W4NS (space group I-4m2, no. 119), lattice fixed to that of W4CS | PBE | D(E) averaged from about 0.2 eV below to about 0.2 eV above EF 0.870 states/eV per atom
PtAg (space group P-6m2, no. 187), +2.25% strain along the [0001] axis, no transverse cell relaxation | PBEsol | D(E) averaged from about 0.2 eV below to about 0.2 eV above EF 0.395 states/eV per atom | avg. Fermi velocity vF 8.743 10⁵ m/s | E(ε) − E(0) 6.299 meV per atom | stress along the uniaxial loading direction (positive for tension) 6.059 GPa
K3Ta2NbO9 (space group P4/mmm, no. 123) | HSE06@PBE | theoretical minimum direct energy gap 4.128 eV
MgRuP2 (space group R3m, no. 160) | PBE | atomic volume 20.8 Å3/atom